Computed values

| Formula | Case | Method | Remark | Computed bandgap energy (counting any defect levels) [eV] |
|---|---|---|---|---|
| polar Pca2₁ phase of Hf0.5Zr0.5O2 with 6.25 cat.% Ga and compensating vacancies on 1.56% of O sites | (001) film at +2% biaxial strain, one quasi-random Hf15Zr15Ga2O63 cell | HSE06 on r2SCAN+rVV10 geometries | not checked against measurements | 5.01 |